Computed values

[hybrid DFT (HSE06)] 4H-SiC [P63mc], Zr migration by the interstitial mechanism, path: the lowest for long-range travel within one plane, charge +4 (remark: not checked against measurements): lowest principal value of the elastic dipole difference, saddle point minus orientation-averaged ground state (positive = expansive) = -12.1 eV, intermediate principal value of the saddle-point elastic dipole tensor relative to the orientation-averaged ground state (positive = expansive) = -2.3 eV, maximum eigenvalue of the elastic dipole difference P_saddle − ⟨P_gs⟩, with ⟨ ⟩ the average over orientations (positive = expansive) = 11.2 eV